Calculated properties

GGA-PBEsol predicts that the (311) facet of Ag (9.8 Å thick film) has a density of states within about 0.2 eV of the Fermi energy of 0.281 states/eV per atom.
GGA-PBEsol gives a (10-10)-oriented film of Al3Co2Hf3Rh (ca. 12 Å thick, in the ordered crystal's own setting, outermost Hf sites occupied by Zr) a density of states within about 0.2 eV of the Fermi energy of 0.775 states/eV per atom.